With r²SCAN, we obtain for Al5Cu5Sr2 [Amm2, orthorhombic] a density ρ of 4.75 g/cm3, a ΔE vs. competing phases of 40 meV per atom, a cohesive energy of 3.71 eV atom⁻¹ and an electronic DOS g(E_F) of 0.33 per eV per atom.

Calculations on S5Sb4 [P21, monoclinic] with r2SCAN+rVV10 yield a density ρ of 4.09 g/cm3, a ΔE vs. competing phases of 109 meV per atom and a cohesive energy of 3.14 eV atom⁻¹.

Calculations on perovskite YTiO3 [Pnma] with r2SCAN+U yield a density ρ of 5.28 g/cm3 and a ΔE vs. competing phases of -42 meV per atom.

With r2SCAN+U, we obtain for AsCrNaO5 [C2/c, monoclinic] a density ρ of 4.20 g/cm3, a ΔE vs. competing phases of 13 meV per atom and an electronic DOS g(E_F) of 0.04 per eV per atom.

With r2SCAN+rVV10, we obtain for Si2Te [Cmcm, orthorhombic] a density ρ of 3.93 g/cm3, a ΔE vs. competing phases of 53 meV per atom, a cohesive energy of 4.05 eV atom⁻¹ and an electronic DOS g(E_F) of 0.08 per eV per atom.

Calculations on zircon-type ScVO4 [I41/amd] with r²SCAN yield a density ρ of 3.78 g/cm3, a ΔE vs. competing phases of -55 meV per atom and a cohesive energy of 6.46 eV atom⁻¹. As measured, it has a density of 3600 kg/m³.

Calculations on ilmenite-type nickel titanium oxide with r²SCAN yield a density ρ of 5.13 g/cm3, a ΔE vs. competing phases of -7 meV per atom and a cohesive energy of 6.05 eV atom⁻¹. As measured, NiTiO3 (R-3) has a density of 5 g/cm³ (hexagonal, 298 K).

Calculations on Mg2Sc3Tc [Cmmm, orthorhombic] with revTPSS yield a density ρ of 3.73 g/cm3 and an electronic DOS g(E_F) of 0.81 per eV per atom.

Calculations on Co2InZr2 [P4/mbm, tetragonal] with r²SCAN yield a density ρ of 7.90 g/cm3, a ΔE vs. competing phases of 0 meV per atom, a cohesive energy of 4.98 eV atom⁻¹ and an electronic DOS g(E_F) of 0.73 per eV per atom.

Calculations on La2Te [Pnma, orthorhombic] with PBEsol yield a density ρ of 6.93 g/cm3, a ΔE vs. competing phases of 72 meV per atom and an electronic DOS g(E_F) of 1.10 per eV per atom.

Calculations on Bi2MnPdO6 [C2/c] with r2SCAN+U yield a density ρ of 8.96 g/cm3 and a ΔE vs. competing phases of 106 meV per atom.

Calculations on Cd3Li [P63/mmc, hexagonal] with r²SCAN yield a density ρ of 7.31 g/cm3, a ΔE vs. competing phases of -15 meV per atom, a cohesive energy of 1.39 eV atom⁻¹ and an electronic DOS g(E_F) of 0.27 per eV per atom.